DFT results

When AsGaLa₂Ni₂ (#44) (+1.5% biaxial strain in (001), no Poisson relaxation) is calculated with DFT-PBEsol, the mean distance to the nearest neighbour is 2.646 Å, the shortest distance from Ga to its first shell of neighbours is 2.420 Å and the longest distance from Ga to its first shell of neighbours is 2.437 Å. When Ga₂Zn (#123) (keeping the CuGa₂ lattice) is calculated with DFT-PBE, the mean distance to the nearest neighbour is 2.503 Å and the mean distance from the Zn site to its 12 nearest neighbours is 2.722 Å. We ran DFT-PBEsol on GaAlNAs (P3m1) (on the lattice of GaAlNP) and found that its mean distance to the nearest neighbour is 2.065 Å and its mean distance from the As site to its 4 nearest neighbours is 2.320 Å. When polar orthorhombic hafnium(IV) oxide (#29) (+1.5% biaxial strain in (001), no Poisson relaxation) is calculated with DFT-PBE, the mean distance to the nearest neighbour is 2.076 Å, the shortest distance from O to its first shell of neighbours is 2.053 Å and the longest distance from O to its first shell of neighbours is 2.359 Å. We ran PBE+D3(BJ) on S₆Se₂SnW₃ (#6) (+3% biaxial strain in (001), no Poisson relaxation) and found that its mean distance to the nearest neighbour is 2.467 Å, its shortest distance from S to its first shell of neighbours is 2.386 Å and its longest distance from S to its first shell of neighbours is 2.635 Å. When epsilon-cobalt monosilicide (+2.4% biaxial strain in (111), no Poisson relaxation) is calculated with DFT-PBEsol, the mean distance to the nearest neighbour is 2.324 Å, the shortest distance from Si to its first shell of neighbours is 2.296 Å and the longest distance from Si to its first shell of neighbours is 2.786 Å. When TaNb2C3 (Immm) (on the lattice of TaNb2N3) is calculated with DFT-r2SCAN, the mean distance to the nearest neighbour is 2.198 Å and the mean distance from the C site to its 6 nearest neighbours is 2.208 Å. When O₉P₂Te₂ (#9) (uniaxially strained by +1.5% along [100], zero transverse strain) is calculated with DFT-PBEsol, the mean distance to the nearest neighbour is 1.641 Å, the shortest distance from O to its first shell of neighbours is 1.553 Å and the longest distance from O to its first shell of neighbours is 1.923 Å. When BrCl₂Lu₂P (#10) (keeping the Sc₂PCl₂Br lattice) is calculated with PBE+D3(BJ), the mean distance to the nearest neighbour is 2.551 Å and the mean distance from the Lu site to its first shell of neighbours is 2.589 Å. When layered LiNiO2 (R-3m) (+1.6% biaxial strain in the (0001) plane, other dimensions held) is calculated with DFT-PBEsol, the mean distance to the nearest neighbour is 2.002 Å, the shortest distance from Ni to its first shell of neighbours is 1.959 Å and the longest distance from Ni to its first shell of neighbours is 1.959 Å. We ran DFT-PBE on Mo₂W₅ (#12) (-2.4% biaxial strain in (010), no Poisson relaxation) and found that its mean distance to the nearest neighbour is 2.684 Å, its shortest distance from Mo to its first shell of neighbours is 2.681 Å and its longest distance from Mo to its first shell of neighbours is 2.729 Å. When Ni6Ge2P (P-62m) (+2% biaxial strain in the (0001) plane, other dimensions held) is calculated with DFT-PBEsol, the mean distance to the nearest neighbour is 2.310 Å, the shortest distance from P to its first shell of neighbours is 2.234 Å and the longest distance from P to its first shell of neighbours is 2.376 Å. When CGeSe₄ (#9) (+2.25% shear, axes [100] and [010]) is calculated with DFT-PBE, the mean distance to the nearest neighbour is 2.124 Å, the shortest distance from Ge to its first shell of neighbours is 2.393 Å and the longest distance from Ge to its first shell of neighbours is 2.472 Å. We ran DFT-PBEsol on Ti5Pt5Ge3Si2 (R3m) (+2.4% biaxial strain in the (0001) plane, other dimensions held) and found that its mean distance to the nearest neighbour is 2.555 Å, its shortest distance from Ti to its first shell of neighbours is 2.522 Å and its longest distance from Ti to its first shell of neighbours is 2.613 Å. When A-type lanthanum sesquioxide (+1.5% biaxial strain in (10-10), no Poisson relaxation) is calculated with DFT-PBEsol, the mean distance to the nearest neighbour is 2.433 Å, the shortest distance from La to its first shell of neighbours is 2.364 Å and the longest distance from La to its first shell of neighbours is 2.743 Å. When AuSbSn₈ (#21) (+4.5% biaxial strain in (100), no Poisson relaxation) is calculated with DFT-PBE, the mean distance to the nearest neighbour is 3.002 Å, the shortest distance from Sn to its first shell of neighbours is 2.954 Å and the longest distance from Sn to its first shell of neighbours is 3.408 Å. We ran PBE+D3(BJ) on Ga₄S₂SeTe (#156) (+1.6% biaxial strain in (0001), no Poisson relaxation) and found that its mean distance to the nearest neighbour is 2.466 Å, its shortest distance from Se to its first shell of neighbours is 2.501 Å and its longest distance from Se to its first shell of neighbours is 2.501 Å. We ran DFT-r2SCAN on VNbO4 (Cmmm) (+3% biaxial strain in the (001) plane, other dimensions held) and found that its mean distance to the nearest neighbour is 2.014 Å, its shortest distance from V to its first shell of neighbours is 2.027 Å and its longest distance from V to its first shell of neighbours is 2.124 Å. We ran PBE+D3(BJ) on ClLiPY (#160) (+2.25% biaxial strain in (0001), no Poisson relaxation) and found that its mean distance to the nearest neighbour is 2.676 Å, its shortest distance from Li to its first shell of neighbours is 2.555 Å and its longest distance from Li to its first shell of neighbours is 2.555 Å. We ran DFT-PBEsol on Al₃N₂P (#156) (keeping the Ga₃N₂P lattice) and found that its mean distance to the nearest neighbour is 2.016 Å. When a sheet of gallium monoselenide (GaSe) is calculated with DFT-PBE, the mean distance to the nearest neighbour is 2.489 Å, the height between the outermost atoms is 4.837 Å, the lattice constant a is 3.819 Å and the mean distance from the Se site to its 3 nearest neighbours is 2.501 Å. When As₃In₂PSb₂ (#25) (keeping the In₂Al₂PAs₃ lattice) is calculated with DFT-PBEsol, the mean distance to the nearest neighbour is 2.605 Å and the mean distance from the Sb site to its 4 nearest neighbours is 2.667 Å. We ran DFT-PBE on FeNi₆Pt (#25) (-1.5% biaxial strain in (001), no Poisson relaxation) and found that its mean distance to the nearest neighbour is 2.481 Å, its shortest distance from Pt to its first shell of neighbours is 2.520 Å and its longest distance from Pt to its first shell of neighbours is 2.555 Å. When K2NiF4-type Ba₂O₄Ru (#139) (uniaxially strained by +2% along [100], zero transverse strain) is calculated with DFT-PBEsol, the mean distance to the nearest neighbour is 2.206 Å, the shortest distance from Ba to its first shell of neighbours is 2.689 Å and the longest distance from Ba to its first shell of neighbours is 2.818 Å.